First-principles data

| Crystal | Symmetry | System | Method | Remark | Result |
|---|---|---|---|---|---|
| HfTaNb | P3m1 | - | HSE | - | DOS within ~0.2 eV of E_F 1.044 states/eV per atom; mean Fermi velocity ⟨v_F⟩ 3.739 10⁵ m/s |
| ScNiGa2(001) slab | Cmcm | film 12.8 angstroms in thickness | SevenNet-l3i5 (machine-learned potential) | - | E_surf 1.23 J m⁻² |
| Ni4Si | I4/m | substitutional Zn on the Ni site (Zn(Ni)), dopant: Zn, 4.17% | v2-sregTM | - | DOS within ~0.4 eV of E_F 1.055 states/eV per atom |
| PdAu3In2(100) slab | C2/m | film 5.9 angstroms in thickness | DFT-LDA | doubtful: the k-mesh, or the interpolation on it, may be too coarse | WF 4.53 eV |